First-principles data

With BEEF-vdW, we obtain for the Hf2IrPd (001) surface (space group C2/m) (19.9 Å film) a work function of 4.53 eV.
With rVV10, we obtain for an atomically thin sheet of SeTe3W2 (space group Pm) (2 layers) (remark: doubtful) a work function of 4.47 eV.
With r2SCAN, we obtain for the (11-20) surface of ZrTa3Al2C2 (space group P3m1) (6.2 Å film) a work function of 3.52 eV.
Calculations on the Mo3NiRu2 (11-20) surface (space group P-6m2) (6.8 Å film) with LDA yield a work function of 4.19 eV.
With LDA, we obtain for the Pt2Ta (001) surface (space group I4/mmm) (16.8 Å film) a work function of 5.67 eV.
Calculations on the CoCuPt (100) surface (space group I4mm) (5.3 Å film) with r2SCAN yield a work function of 4.78 eV.
Calculations on the (100) surface of CuGe2P3 (space group Imm2) (7.6 Å film) with rev-vdW-DF2 yield a work function of 5.18 eV.
Calculations on the (001) surface of Zr4CuSe4S4 (space group F-43m) (5.2 Å film) with LDA yield a work function of 4.44 eV.